p(2×1)-O/Mo(110) (0.5 ML, threefold hollow), N atom (bonded to 2 C and Zr, and to Mo of the surface; one of 3 alike) of intact adsorbed ZrCp(NMe2)3, surface concentration Γ = 0.89 nm⁻² | RPBE ΔSCF on r²SCAN+rVV10 geometries (remark: not checked against measurements; at best metastable, as a reacted form is lower) | core-level N 1s binding-energy shift (relative to N bonded to 2 C and Zr in gaseous ZrCp(NMe2)3, a mean over 3 such atoms, after adding the adsorbate-free surface's work function): 0.10 eV
hydroxylated monoclinic HfO2(-111), with 2.3 terminal OH and 2.3 bridging OH per nm², N atom (in C9H23HfN3; bonded to 2 C and Hf, and to Hf of the surface; one of 2 alike) of the adsorbed product of the step O-Hf(NEtMe)3* + O → O-Hf(NEtMe)2(NMeCHMe)* + OH (earlier: Hf(NEtMe)4 binds at O-H and loses NEtMe as HNEtMe), coverage 0.76 per nm² | r²SCAN ΔSCF on r²SCAN+rVV10 geometries (remark: not checked against measurements; the product may have lower forms) | core-level N 1s binding-energy shift (relative to N bonded to 2 C and Hf in gaseous Hf(NEtMe)4): 0.19 eV | initial-state part of the N 1s shift (relative to N bonded to 2 C and Hf in gaseous Hf(NEtMe)4): 1.22 eV | final-state (screening) part of the N 1s shift (relative to N bonded to 2 C and Hf in gaseous Hf(NEtMe)4): -1.03 eV